Calculated properties

PBEsol on rescaled r2SCAN geometries predicts that a self-supporting film (orientation (110), thickness 0.95 nm) of ScAl (space group Pm3̄m) (thickness of 4 atomic planes) (remark: not checked against measurements) has an excess energy over the bulk crystal (0 K) of 0.353 eV/atom and an excess energy per nominal surface area (0 K) of 1.43 J/m².
r2SCAN meta-GGA gives a free-standing 0.47 nm diameter [100] nanowire of Al3Zr (space group I4/mmm) (D023 structure, 4 atoms per repeat, as Al3Zr) (remark: not checked against measurements; magnetic here, unlike the bulk, perhaps spuriously) an excess energy over the bulk crystal (0 K) of 1.881 eV/atom and an excess energy per nominal surface area (0 K) of 2.05 J/m².
RPBE on rescaled r2SCAN geometries gives a self-supporting film (orientation (010), thickness 0.39 nm) of Cu₃Al (space group Pmmn) (3 atomic planes, both surfaces terminated by mixed Al-Cu layers, setting with b longer than a) (remark: not checked against measurements) an excess energy over the bulk crystal (0 K, surplus atoms referred to Al metal) of 0.483 eV/atom and an excess energy per nominal surface area (0 K, surplus atoms referred to Al metal) of 1.18 J/m².
PBEsol on rescaled r2SCAN geometries gives a free-standing 3.96 nm thick (010) film of ZrSi2 (space group Cmcm) (26 atomic layers, both faces Si-terminated and cut 2.14 Å above the next Zr layer) (remark: not checked against measurements) an excess energy over the bulk crystal (0 K, surplus atoms referred to diamond Si) of 0.098 eV/atom and an excess energy per nominal surface area (0 K, surplus atoms referred to diamond Si) of 1.89 J/m².
r2SCAN meta-GGA gives a self-supporting film (orientation (110), thickness 0.63 nm) of TaC (space group Fm3̄m) (thickness of 4 atomic planes) (remark: not checked against measurements) an excess energy over the bulk crystal (0 K) of 0.753 eV/atom and an excess energy per nominal surface area (0 K) of 3.42 J/m².
PBEsol on rescaled r2SCAN geometries gives a freestanding NW (wire axis ∥ [110], D = 0.63 nm) of Ru₂Al₃ (space group I4/mmm) (10 atoms per unit cell, composition Al₆Ru₄) (remark: not checked against measurements) an excess energy over the bulk crystal (0 K) of 1.398 eV/atom and an excess energy per nominal surface area (0 K) of 2.61 J/m².
RPBE on rescaled r2SCAN geometries predicts that a freestanding NW (wire axis ∥ [110], D = 1.46 nm) of PtAl₂ (space group Fm3̄m) (41 atoms per unit cell, composition Al₂₇Pt₁₄) (remark: not checked against measurements) has an excess energy over the bulk crystal (0 K, surplus atoms referred to Pt metal) of 0.341 eV/atom and an excess energy per nominal surface area (0 K, surplus atoms referred to Pt metal) of 1.14 J/m².
RPBE on rescaled r2SCAN geometries gives a freestanding NW (wire axis ∥ [0001], D = 1.25 nm) of Re (space group P6₃/mmc) (37 atoms per unit cell) (remark: not checked against measurements) an excess energy over the bulk crystal (0 K) of 0.859 eV/atom and an excess energy per nominal surface area (0 K) of 2.87 J/m².